| crystal | space group | system | functional | remark | result | expt. |
|---|---|---|---|---|---|---|
| NbNi8 | - | (100) film, ~11 Å thick ({110} of the parent cubic lattice) | HSEsol | doubtful | E_vac − E_F 4.5 eV | - |
| Sr2Zn2Sb2O | P63/mmc | neutral Sr interstitial, 42-atom cell, from the pure elements | r2SCAN | doubtful | formation energy E_f 2.2 eV | - |
| ruthenium monoboride (110) | I4_1md | 4.0 Å thick | HSE06 | doubtful: it includes the strain energy of another functional's geometry | surface energy 3.4 J m⁻² | - |
| Ba2PdPH (010) | P2_1/m | 4.4 Å thick | HSE06 | - | calculated E_gap 2.0 eV | - |
| RhAl2 (10-10) | P-62m | 12.3 Å thick | r2SCAN+SOC | - | E_vac − E_F 4.6 eV | - |
| MgNi3B | Pm-3m | neutral vacancy on the B sublattice (VB), calculated in a cell of 35 atoms | r2SCAN | - | mean outward relaxation of the nearest neighbours around the defect -0.142 Å; displacement d_max of the most displaced host atom 0.168 Å | - |
| V7Si | I4/mmm | - | PBEsol | - | formation energy per atom -0.2 eV atom⁻¹ | - |
| ordered Cd0.8Zn0.2Se0.4Te0.6 | Imm2 | - | PBEsol | - | calculated largest energy gap near the Fermi level 0.491 eV; calculated energy gap between occupied and unoccupied states 0.491 eV | - |
| ordered In0.5Al0.5Sb (11-20) | R3m | 4.5 Å thick | r2SCAN | - | surface energy 0.4 J m⁻² | - |
| Fe4CoGa | P4/mmm | Sn dopant on a Ga site (SnGa), 1 out of 4 | r2SCAN | - | energy of substitution 1.3 eV | - |
| ThCr2Si2-type BaRu2As2 | I4/mmm | - | r2SCAN | - | average volume per atom 22 Å³ per atom | - |
| Pt5SnSb | P4/mmm | - | rev-vdW-DF2 | - | electronic DOS in a window of about ±0.4 eV centered on the Fermi energy 0.403 states/eV per atom | - |
| CuGeAsS (11-20) | R3m | 3.8 Å thick | r2SCAN | - | surface energy 0.5 J m⁻² | - |
| Ti3Sn | Pm-3m | Ta substituting for Sn, 1 in 8 | HSE06 | - | energy of substitution 1.2 eV | - |
| Pt3Ni7 | Pmm2 | (110) surface, 8.4 Å film | HISS | doubtful: it includes the strain energy of another functional's geometry | surface energy 1.2 J m⁻² | - |
| PbTe | P63/mmc | - | SCAN | - | calculated E_gap 0.2 eV | PbTe (rock-salt, Fm-3m): band gap = 0.3 eV |